{"compound": "clean RuO2(110) surface with an adsorbed Ir_6 cluster", "system": "without surface reaction", "method": "RPBE", "remark": "the same calculation in r2SCAN+rVV10 missed its lab check; the slab's magnetism may be an artefact", "energy of the heaped or upright form less the flat-lying form [eV]": -0.57}
{"compound": "amorphous form of InGaZnO4", "system": "Zn atom (bonded to 4 O; 3.48 Å from the defect) at an O vacancy holding two H (charge +2; as one H on metal and a hydroxyl; the missing O was bonded to 2 Ga and 1 Zn; nearest metals Ga at 2.0 Å, Zn at 2.1 Å, Ga at 2.5 Å, Ga at 3.1 Å and In at 3.4 Å)", "method": "r²SCAN", "remark": "not checked against measurements; a learned potential made the glass; without the cell's charged background, about 0.2 eV higher per unit of positive charge; with the core hole its sign may differ", "Zn 1s binding energy shift in the initial-state approximation, relative to the Zn mean in the pristine film [eV]": 0.20, "Zn 1s binding energy shift in the initial-state approximation, relative to the same atom without the defect [eV]": 0.19}
{"compound": "zircon-type HfSiO4", "system": "titanium-on-hafnium substitution (TiHf)", "method": "r²SCAN", "remark": "this charge state isn't settled", "d_NN(Ti–O) at q = +1 [Å]": 1.92, "titanium displacement from the lattice site in the +1 charge state [Å]": 0.17}
{"compound": "amorphous Al2O3 surface bearing 7.2 OH groups per nm²", "system": "HfCl4 adsorbed on a full inhibitor layer of acetic acid (bound by AcOH + OH* → C2H3O2* + H2O; 5.4 per nm²), 1.11 nm² slab cell, gas phase at 10 Pa", "method": "transition-state theory on rev-vdW-DF2//r2SCAN+rVV10", "remark": "not checked against measurements; one patch of a glass that a learned potential made; the reference layer relaxed to a lower form; the slab has a lower form; with estimated vibrations", "common logarithm of the fraction of sites occupied by the intact molecule at equilibrium at 250 °C, disregarding reactions": -1.0}
{"compound": "beta-Si3N4", "space_group": "P63/m", "system": "Fe on Si's site, charge 0, spin 2, about Cs symmetry, nucleus: N with 2 Si at 1.73 to 1.74 Å and 1 Fe at 1.81 Å, 1.81 Å from the atom with the most spin", "method": "HSE", "remark": "the ground state is unsure", "smallest-magnitude principal value of the ¹⁴N hyperfine tensor [MHz]": -0.75, "¹⁴N A-tensor eigenvalue of intermediate magnitude [MHz]": 3.22, "A(¹⁴N) principal value (largest in magnitude) [MHz]": -6.19, "core-polarization contribution to the ¹⁴N isotropic hyperfine coupling constant [MHz]": 0.52}
{"compound": "beta-Ga2O3", "space_group": "C2/m", "system": "interstitial Li, charge +1", "method": "r²SCAN", "on-site force constant of Li along the softest direction [eV/Å²]": 3.1, "Li self-force constant in the principal direction of intermediate stiffness [eV/Å²]": 6.2, "on-site force constant of Li along the stiffest direction [eV/Å²]": 16.7}
{"compound": "NbN", "space_group": "P-6m2, No. 187", "system": "vacancy-assisted silicon migration, substitutional on the N site, paired with V_N", "method": "optB86b-vdW on r2SCAN geometries", "remark": "the same calculation in r2SCAN missed its lab check", "diffusion activation energy at constant vacancy concentration [eV]": 3.04}
{"compound": "nitrogen substituting for oxygen together with added hydrogen near the amorphous HfO2/amorphous In3GaZn2O8 interface", "system": "6.4 Å into the a-In3GaZn2O8 from interface 1", "method": "HSE", "remark": "one site in one model; a metastable level; the glass itself may hold the carrier; the passivant doesn't stay bonded at the defect; includes a wider rearrangement of the stack; this method missed its lab check", "Fermi level above the amorphous In3GaZn2O8 VBM at which charge states +3 and +2 have equal formation energy [eV]": 2.00, "Fermi level above the amorphous In3GaZn2O8 VBM at which charge states +2 and +1 have equal formation energy [eV]": 1.88}
{"compound": "amorphous In-Zn mixed oxide with a molar In-to-Zn ratio of 1:3", "system": "O atom (neighbours Zn at 1.87 Å (which has 3 O), Zn at 2.00 Å (5 O), Zn at 2.01 Å (4 O), In at 2.26 Å (6 O); 3.16 Å from the defect) at an O vacancy (charge 0; the missing O was bonded to 1 In and 3 Zn; nearest metals Zn at 1.7 Å, Zn at 1.8 Å, In at 2.0 Å, Zn at 2.4 Å and In at 3.3 Å)", "method": "r2SCAN ΔSCF", "remark": "not checked against measurements; a learned potential made the glass", "O 1s core-level shift (CLS) from the mean O binding energy in the pristine film [eV]": 0.06}
{"compound": "atomic nitrogen on Ru(0001) precovered with a monolayer of H at fcc hollow sites", "system": "adsorbate loading of 0.99 per nm²", "method": "RPBE", "remark": "not checked against measurements; at best metastable, as a reacted form is lower in r2SCAN+rVV10; a bond of the surface opens", "ΔE_ads (negative means binding) [eV]": -3.99, "adsorption energy with respect to 1/2 N2(g) [eV]": 1.07}
{"compound": "dissociation of adsorbed MoOF into adsorbed MoO and F on Mo(110)", "method": "RPBE//rev-vdW-DF2", "energy barrier for the surface reaction from the adsorbed initial state [eV]": 0.91}
{"compound": "PbAgLi2", "space_group": "F-43m, No. 216", "system": "relaxed using the r2SCAN functional", "method": "GGA-PBEsol", "ρ₀λ figure of merit in the constant-mean-free-path approximation [×10⁻¹⁶ Ω m²]": 12.9}
{"compound": "m-HfO2(-111)-supported Ir_3 cluster (bare support)", "system": "lowest in energy among the flat-lying isomers", "method": "r2SCAN+rVV10", "r_min(Ir-Ir) within the cluster [Å]": 2.48, "nearest-neighbour distance to surface O [Å]": 2.04, "Bader charge transfer from the cluster to the support (positive when the cluster loses electrons) [e]": -0.08, "μ_spin(cluster), Hirshfeld [Bohr magnetons]": 1.0, "energy to detach the cluster from the support with its shape held frozen (positive if bound) [eV]": 5.84}
{"compound": "gas-phase reaction FeCp(SiH3)(CO)2 → FeCp(SiH3)(CO) + CO", "method": "PBE0-D3(BJ)", "remark": "this method missed its lab check; a ground state's spin is unsure", "BDE at 298 K [kJ/mol]": 183.6, "entropy of reaction, ΔS_rxn (T = 298 K, P = 1 bar) [J/(mol K)]": 190}
{"compound": "gaseous CH2(SiCl3)2", "system": "name: bis(trichlorosilyl)methane", "method": "B2GP-PLYP-D3(BJ)//ωB97X-D3(BJ)", "vertical IP [eV]": 11.25, "AIE [eV]": 10.58, "adiabatic electron affinity (AEA) [eV]": 0.63}
{"compound": "low-cristobalite SiO2 (101) facet carrying trimethylsilyloxy groups at 2.4/nm² and OH at 2.4/nm²", "system": "surface O atom (bonded to Si, and to O of the adsorbate; 5.5 Å below the adsorbate-free surface's top heavy atom) beside adsorbed atomic O, coverage = 0.61/nm2", "method": "r2SCAN+rVV10", "remark": "one of several forms of this termination; at best metastable, as a reacted form is lower; a bond of the surface opens", "bond length d(O-Si) [Å]": 1.66, "surface–adsorbate O–O bond distance [Å]": 1.49}
{"compound": "4H-SiC(0001), with one H on each top Si atom, after adsorbing 8.1 H per nm²", "system": "0.98 nm² supercell", "method": "RPBE//r2SCAN+rVV10", "remark": "a rebuilt layer, which a real surface needn't reach; on the hexagonally stacked one of this polytype's two terraces; r2SCAN+rVV10 missed its lab check on level shifts", "E_vac(modified) − E_vac(unmodified), each relative to the potential deep in the slab [eV]": -0.40}
{"compound": "a-Si:H supercell of composition H12Si108 (hydrogen atomic fraction 10%)", "system": "reaction Si-Si + H2 → Si-H + H-Si of one molecule with one Si-Si bond, at one 2.43 Å bond picked for a low product, with the attacked Si bonded to 4 Si, and the leaving Si to 4 Si at angles of 62°, 91° and 119° to the bond", "method": "transition-state theory on r2SCAN+rVV10", "remark": "not checked against measurements; a learned potential made the glass; may be several orders of magnitude too high; the highest of 2 saddles; a higher saddle may lie on the way; no tunnelling or back reaction", "log10 rate coefficient (s⁻¹, molecule already at the bond, 25 °C)": -6.3}
{"compound": "gas-phase reaction e + IrF(CO) → Ir(CO) + F⁺ + 2e", "method": "r2SCAN-D4//ωB97X-D3(BJ)", "remark": "not checked against measurements", "reaction threshold energy from thermochemistry at 0 K [eV]": 21.86}
{"compound": "the gas-phase reaction Ti(tBu)4 → Ti(tBu)3 + tBu", "method": "a collision-limit estimate on r2SCAN-D4//PBE0-D3(BJ)", "remark": "not checked against measurements", "log10 of the upper limit to the high-pressure-limit rate constant (s⁻¹) at 200 °C": 1.7, "log10 of the upper limit to the high-pressure-limit rate constant (s⁻¹) at 300 °C": 5.1, "log10 of the upper limit to the high-pressure-limit rate constant (s⁻¹) at 400 °C": 7.5}
{"compound": "TiN(111) capped by 1 ML O in the next-layer N positions, with one in three O bearing H", "system": "reaction O-H* + MoCp2H2 → O-MoH2(C5H5)* + CpH (MoCp2H2 = bis(cyclopentadienyl)dihydridomolybdenum), surface cell area 0.93 nm²", "method": "optB88-vdW//r2SCAN+rVV10", "remark": "not checked against measurements", "reaction energy to the fully separated products, referenced to the separated reactants [eV]": 0.32}
{"compound": "two-atom system of uncharged Si and Ni in free space", "system": "collision: head-on, energy: CM frame, electronic state: lowest found", "method": "scalar-relativistic r2SCAN", "remark": "not checked against measurements", "minimum internuclear distance at a collision energy of 1000 eV [Å]": 0.457, "minimum internuclear distance at a collision energy of 3000 eV [Å]": 0.3039}
{"compound": "one Mn atom on free-standing monolayer 1H-WSe2 with two Se vacancies, one in each face and as close as they can be", "method": "r2SCAN+rVV10", "remark": "this method missed its lab check", "binding energy at the most stable site, relative to the free atom (positive = bound) [eV]": 2.77, "energy of the transition state for crossing the sheet, with the free atom as zero [eV]": -0.01, "E_f at the lowest-energy site (μ_Mn = bulk Mn) [eV]": 0.68, "transition-state energy for passing through the sheet, relative to bulk Mn [eV]": 3.45, "energy of the lowest-energy site referenced to the adatom on the pristine sheet [eV]": -2.26, "saddle-point energy for permeation through the sheet, relative to an adatom on the pristine sheet [eV]": 0.50}
{"compound": "fcc Rh(001) / 4 atomic planes of rock-salt TiN(001) / fcc Rh(001) junction", "system": "bottom-up layer order, 5:4:5 surface meshes in the common cell, largest strain 0.3%, in-plane misorientation of close-packed rows 27° between layers 1 and 2 and 27° between layers 2 and 3", "method": "r²SCAN", "remark": "an idealized interface", "areal Bader charge density of the bottom Rh [e/nm²]": -2.6, "total Bader net charge of the TiN divided by cross-sectional area [e/nm²]": 5.1, "net Bader charge of the upper Rh normalised to interface area [e/nm²]": -2.6}
{"compound": "clean W(110) surface", "system": "Cl atom (in AlCl; bonded to Al) of reacted AlCl3 (split into AlCl (on W) and 2 × Cl (on W)), coverage = 0.88/nm2", "method": "r2SCAN ΔSCF on r2SCAN+rVV10 geometries", "remark": "its lab check passed, but had no case like this; other products may be lower; a charge-transfer final state, so the main line may lie higher", "BE(Cl 2p3/2) relative to the Fermi edge with single-line experimental calibration [eV]": 198.70}
{"compound": "clean Cu2O(111) surface", "system": "ordered monolayer of the alcohol C10H5F17O (R-OH → RO* + H*, R = 1H,1H,2H,2H-perfluorodecyl, H* on a surface anion), grafting density 3.23 molecules/nm², 1 per simulation cell", "method": "optB88-vdW on rev-vdW-DF2 geometries", "remark": "not checked against measurements; a non-stoichiometric surface may be more stable; protons moved, so the layer isn't quite the equation's product; includes a rearrangement of the surface", "average reaction energy per adsorbate (uncoated surface and gas as reference, negative = favourable) [eV]": -2.46}
{"compound": "aqueous [Ca(C5H7O2)(H2O)5]⁺", "system": "pentagonal bipyramidal, singlet, ligand bound by 2 carbonyl O; ligand, in any protonation state: acetylacetonate", "method": "ωB97M-V/SMD//B3LYP-D4 with 12 explicit outer waters", "total intrinsic atomic orbital (IAO) charge on the outer waters [e]": 0.25}
{"compound": "HF/ZrN(100) adsorption system with a bare substrate", "system": "coverage 0.73 per nm², reacted: split into F (on Zr) and H (on Zr), 1 F-H bond opened", "method": "RPBE", "remark": "the same calculation in r2SCAN+rVV10 missed its lab check; the program warned about an electronic state", "reactive adsorption energy relative to the gas-phase molecule (negative = exothermic) [eV]": -2.08}
{"compound": "electrode reaction [Sb(OH)4(H2O)2]⁺ + 2 e⁻ = [Sb(OH)4]⁻ + 2 H2O in water", "method": "ωB97M-V/SMD//B3LYP-D4 with 12 explicit outer waters", "remark": "the method's mean absolute error on like measurements is 0.19 V", "standard reduction potential on the SHE scale [V]": 0.20}
{"compound": "amorphous silicon nitride with 20 at.% incorporated H (SiN:H, simulated as Si44N62H26)", "system": "reaction Si-H + H2S → Si-SH + H2 of one molecule with one Si-H bond, at one 1.47 Å bond picked as typical, with the attacked Si bonded to 1 H and 3 N, and the leaving H to 1 Si, with the molecule beside it, before it reacts", "method": "r2SCAN+rVV10", "remark": "the glass is a bond-switching model", "Bader atomic charge Q of the attacked silicon centre [e]": 2.97, "leaving H Bader charge [e]": -0.67, "Bader charge of the molecule-derived S [e]": 0.04, "Bader charge on the transferred H atom [e]": -0.02}
{"compound": "a-In–Ga–Zn–O with cation ratio In:Ga:Zn = 1:3:2", "system": "In atom (bonded to 6 O; 3.81 Å from the defect) at an O vacancy holding one H (charge -1; as H on metal; the missing O was bonded to 1 In and 3 Ga; nearest metals Ga at 1.8 Å, Ga at 2.2 Å, In at 2.2 Å, Ga at 2.4 Å and Ga at 3.0 Å)", "method": "LAK on r2SCAN geometries", "remark": "such values missed their lab check, which had only other elements; a learned potential made the glass; metals trap two of the electrons, and in HSE06 such forms are almost never as stable as charge +1; includes a lasting rearrangement of the glass; the sign means little, as η is near 1", "¹¹⁵In quadrupolar coupling constant C_Q [MHz]": -169}
{"compound": "amorphous Ga-Zn mixed oxide with a molar Ga-to-Zn ratio of 1:1", "system": "O atom (bonded to 1 Ga and 2 Zn; 3.73 Å from the defect) at interstitial H (charge -1; as a hydroxyl; nearest metals Ga at 2.2 Å, Ga at 2.4 Å, Zn at 2.4 Å, Zn at 2.6 Å and Zn at 2.7 Å)", "method": "HSE06 on r2SCAN geometries", "remark": "such values missed their lab check; a learned potential made the glass; metals trap two of the electrons, and in HSE06 such forms are almost never as stable as charge +1; includes a lasting rearrangement of the glass", "oxygen-17 quadrupolar coupling C_Q [MHz]": 5.01}